First-principles data

| formula | system | method | remark | result |
|---|---|---|---|---|
| otherwise H-covered Si(001)-2×1 | reaction SnH3* + H* → SnH2* + H2(g) (elimination from an adsorbed fragment; the group's H leaves with the other site's H) at neighbouring atoms of two dimers in one row (Ge-SnH3 and Ge-H), 2.36 nm² cell | r2SCAN+rVV10 | not checked against measurements; a spin crossing wasn't calculated | forward reaction barrier, E_a,fwd 1.75 eV; max(E_j − E_i) over all states i and later states j of the reaction path, including the desorbed state 1.75 eV |
| a-SiO2 (4.1 OH/nm²) | reaction nPrCOOH → C4H7O2* + H* (by O-H scission, opening one of the surface's Si-O bonds; nPrCOOH = butanoic acid), A = 1.45 nm² per cell | r2SCAN+rVV10 | this method missed its lab check on barriers; one patch of a glass that a learned potential made; the slab has a lower form | E_a from the adsorbed state 1.16 eV; ΔE_TS (vs. separated reactants) -0.17 eV |
| otherwise H-covered Ge(110) | reaction SiH2CH3* → SiH* + CH4(g) (elimination from an adsorbed fragment; the group's CH3 leaves with one of its own H atoms) at two bonded surface atoms (Ge-SiH2CH3 and Ge-H), 1.36 nm² cell | ωB97M-V//r2SCAN+rVV10 with a CCSD(T) cluster correction | not checked against measurements | forward barrier from the beginning of the reaction path 2.92 eV; backward barrier from the adsorbed products 1.01 eV |
| (111) surface of silicon with every outermost atom terminated by a single hydrogen atom | etch step (*Si)SiH(OH)2 + HCl(g) → *SiH + SiHCl(OH)2(g) (HCl breaking the last Si-Si back bond), simulation cell of 1.15 nm² | HSE06-D3(BJ)//r2SCAN+rVV10 with a ωB97M-V cluster correction | r2SCAN+rVV10 missed its lab check on barriers | energy barrier from the adsorbed reactants to the transition state 1.46 eV; transition state energy E_TS referenced to the free reactants 1.19 eV; backward barrier from the surface-bound products 2.32 eV |
| NH2/NH-terminated β-Si3N4(0001) (6.0 NH2/nm², 6.0 NH/nm²) | etch step (*N)2TiF2 + H2O(g) → (*N)TiF2(OH) + *NH (H2O breaking the Ti-N back bond; once the site has reacted with 1 HF; Ti in place of the reacting Si atom; the site also has a dative bond to *NH2), simulation cell of 1.50 nm² | RPBE//r2SCAN+rVV10 | r2SCAN+rVV10 missed its lab check on barriers | energy barrier from the adsorbed reactants to the transition state 0.94 eV; transition state energy E_TS referenced to the free reactants 0.70 eV; backward activation energy E_a,b 0.19 eV |
| hydroxylated alpha-Al2O3 (0001) surface with 15.3 bridging OH groups per square nanometre | reaction O-H* + O-WF5* → (O)2WF4* + HF (later ligand exchange; following O-H* + WF6 → O-WF5* + HF; the grafted W is bonded to one O of the surface), A = 1.37 nm² per surface cell | rev-vdW-DF2//r2SCAN+rVV10 | r2SCAN+rVV10 missed its lab check on barriers | forward reaction barrier, E_a,fwd 1.30 eV; backward barrier from the adsorbed products 1.63 eV |
| clean W(110) surface | reaction Mo(C6H6)2 → C12H11Mo* + H* (by C-H scission) at a full inhibitor layer of acetic acid (bound by AcOH → C2H3O2* + ½ H2; 7.4 per nm²), less one molecule per cell,, A = 1.48 nm² per cell | r2SCAN+rVV10 | not checked against measurements; a higher saddle may lie on the way; a lower path may exist; a spectator ligand has slipped on or left its metal | E_a from the adsorbed state 4.40 eV |
| hydroxylated anatase-phase TiO2(001) at a terminal OH density of 4.7 nm⁻² | etch step HF(g) → F (on 1 Ti) + H (on 1 O) (HF splitting its H-F bond, starting over Ti and O), surface area of 1.28 nm² per cell | ωB97M-V//r2SCAN+rVV10 | not checked against measurements | intrinsic activation energy (relative to the adsorbed reactant) 0.23 eV; apparent activation barrier relative to the separated reactants -0.10 eV; activation barrier in the reverse direction 0.48 eV |
| aminated monoclinic-phase HfO2(001) whose surface holds 3.8 bridging NH2 and 3.8 bridging OH per nm² | etch step *Hf + *OH + HF(g) → *Hf-F + H2O(g) (HF turning OH into H2O), surface area of 1.06 nm² per cell | RPBE//r2SCAN+rVV10 | not checked against measurements; the surface is metastable, as it has a lower form | intrinsic activation energy (relative to the adsorbed reactant) 0.24 eV; apparent activation barrier relative to the separated reactants 0.17 eV |